ωB97M-V/SMD//B3LYP-D4 gives the aqueous oxidation of the Ge-H bond of GeH(GeH3)F-H (a cluster model of germanium) by peracetic acid (3 further explicit waters, etchant at 1 mol/L, multistep oxidation) (remark: this method missed its lab check; no saddle was found, so a constrained structure stands in for it) an electronic energy of TS1 (Ge–O bond formation) relative to the isolated reactants of -22.3 kJ mol⁻¹.
ωB97M-V/SMD//B3LYP-D4 gives the aqueous oxidation of the Si-Si bond of SiH(GeH3)(SiH3)-SiH3 (a cluster model of SiGe) by HO2⁻ (3 further explicit waters, etchant at 1 mol/L, multistep oxidation) (remark: this method missed its lab check; the vibrations don't confirm a saddle) an electronic energy of TS1 (Si–O bond formation) relative to the isolated reactants of -23.8 kJ mol⁻¹.